DFT results

According to r2SCAN on HSE06 geometries, a complex of a substitutional F impurity at the O site and a substitutional Hf impurity at the La site in hexagonal La₂O₃ (charge -1, spin 1/2, on the O site with 6 La at a mean 2.73 Å, about C1 symmetry, nucleus: F with 5 La at 2.59 to 2.95 Å and 2 O at 2.92 to 2.97 Å, part of the defect, 2.76 Å from the atom with the most spin) (remark: the cell is far too small for this state; in a test radical the isotropic part was over 25% off the all-electron value) has an a_iso(¹⁹F) of 8.19 MHz and an anisotropic ¹⁹F hyperfine constant b (A∥ = a + 2b) of 0.76 MHz. At the HSE level, F on O's site next to Hf on Si's site in α-quartz SiO2 in P3221 (charge 0, spin 1/2, about C1 symmetry, nucleus: F with 1 Hf at 1.99 Å and 1 Si at 2.18 Å, part of the defect, 2.18 Å from the atom with the most spin) (remark: this charge is never the stable one; in a test radical the isotropic part was over 25% off the all-electron value) shows an a_iso(¹⁹F) of 527 MHz and an anisotropic ¹⁹F hyperfine constant b (A∥ = a + 2b) of 203 MHz. According to PBEsol on HSE06 geometries, a complex of a substitutional F impurity at the O site and a substitutional Hf impurity at the Al site in α-Al₂O₃ in R3̄c, rhombohedral (charge -1, spin 1/2, about C1 symmetry, nucleus: F with 1 Al at 1.76 Å and 1 Hf at 2.11 Å, part of the defect, 2.11 Å from the atom with the most spin) (remark: in a test radical the isotropic part was over 25% off the all-electron value) has an a_iso(¹⁹F) of 35.0 MHz and an anisotropic ¹⁹F hyperfine constant b (A∥ = a + 2b) of 68.2 MHz. According to PBEsol on HSE06 geometries, a complex of a substitutional F impurity at the C site and a substitutional vanadium impurity at the Si site in 4H-SiC (4H polytype, charge 0, spin 1, on the hexagonal site of Si and the quasi-cubic site of C, about Cs symmetry, nucleus: F with 1 Si at 1.65 Å and 1 V at 1.95 Å, part of the defect, 1.95 Å from the atom with the most spin) (remark: rough, as it's sensitive to the k-mesh; in a test radical the isotropic part was over 25% off the all-electron value) has an a_iso(¹⁹F) of -20.5 MHz and an anisotropic ¹⁹F hyperfine constant b (A∥ = a + 2b) of 17.8 MHz. At the r2SCAN on HSE06 geometries level, a complex of a substitutional Fe impurity at the Ga site and an interstitial F atom in α-GaN (charge -1, spin 5/2, about Cs symmetry, nucleus: F with 1 Fe at 1.95 Å and 2 Ga at 1.99 Å, part of the defect, 1.95 Å from the atom with the most spin) (remark: in a test radical the isotropic part was over 25% off the all-electron value) shows an a_iso(¹⁹F) of 74.4 MHz and an anisotropic ¹⁹F hyperfine constant b (A∥ = a + 2b) of 28.2 MHz. At the PBEsol on HSE06 geometries level, a complex of a substitutional F impurity at the O site and a substitutional N impurity at the O site in HfSiO₄ in I4₁/amd, tetragonal (charge +1, spin 1/2, about Cs symmetry, nucleus: F with 1 Si at 1.66 Å and 2 Hf at 2.31 to 2.61 Å, part of the defect, 2.58 Å from the atom with the most spin) (remark: in a test radical the isotropic part was over 25% off the all-electron value) shows an a_iso(¹⁹F) of -14.4 MHz and an anisotropic ¹⁹F hyperfine constant b (A∥ = a + 2b) of 2.05 MHz. At the PBEsol on HSE06 geometries level, a complex of a substitutional F impurity at the O site and a Ga vacancy in beta-Ga₂O₃ (charge -1, spin 1/2, on the Ga site with 4 O at a mean 1.84 Å and the O site with 3 Ga at a mean 1.91 Å, about Cs symmetry, nucleus: F with 2 Ga at 1.95 to 1.96 Å, part of the defect, 7.44 Å from the atom with the most spin) (remark: in a test radical the isotropic part was over 25% off the all-electron value) shows an a_iso(¹⁹F) of 1.17 MHz and an anisotropic ¹⁹F hyperfine constant b (A∥ = a + 2b) of -0.31 MHz. At the PBEsol on HSE06 geometries level, a complex of a substitutional F impurity at the O site and a substitutional Y impurity at the Ge site in α-quartz GeO₂ (charge +1, spin 1/2, about C1 symmetry, nucleus: F with 1 Ge at 1.82 Å and 1 Y at 2.19 Å, part of the defect, 2.94 Å from the atom with the most spin) (remark: in a test radical the isotropic part was over 25% off the all-electron value) shows an a_iso(¹⁹F) of -5.03 MHz and an anisotropic ¹⁹F hyperfine constant b (A∥ = a + 2b) of 1.93 MHz. At the DD-PBE0 on HSE06 geometries level, a complex of a substitutional F impurity at the O site and a substitutional Ti impurity at the Hf site in monoclinic HfO₂ in P2₁/c, monoclinic (charge -1, spin 1, on the O site with 3 Hf at a mean 2.08 Å, about C1 symmetry, nucleus: F with 2 Hf at 2.10 to 2.22 Å and 1 Ti at 2.22 Å, part of the defect, 2.22 Å from the atom with the most spin) shows an a_iso(¹⁹F) of -0.14 MHz, an anisotropic ¹⁹F hyperfine constant b (A∥ = a + 2b) of 5.45 MHz and a spin-up minus spin-down electron count in the atom's Voronoi cell of 0.039 electrons. At the DD-PBE0 on HSE06 geometries level, a complex of a substitutional F impurity at the O site and a substitutional Y impurity at the Hf site in HfZrO₄ (hafnium zirconium oxide) in Pc, monoclinic (polar orthorhombic phase, Hf and Zr in alternate (001) planes, charge -1, spin 1/2, on the O site with 1 Hf and 2 Zr at a mean 2.11 Å, about C1 symmetry, nucleus: F with 2 Zr at 2.18 to 2.23 Å and 1 Y at 2.32 Å, part of the defect, 2.18 Å from the atom with the most spin) (remark: this charge is never the stable one) shows an a_iso(¹⁹F) of -2.71 MHz, an anisotropic ¹⁹F hyperfine constant b (A∥ = a + 2b) of 7.37 MHz and a spin-up minus spin-down electron count in the atom's Voronoi cell of 0.015 electrons.